DFT results

According to EAM (force field), Co4PdPt3 [Cm] (+2.25% shear strain between [100] and [010]) has a shear stress σs of 1.630 GPa. At the HSE06 level, rutile VO2 [P42/mnm] (+3% shear strain between [001] and [100]) shows a shear stress σs of 4.280 GPa.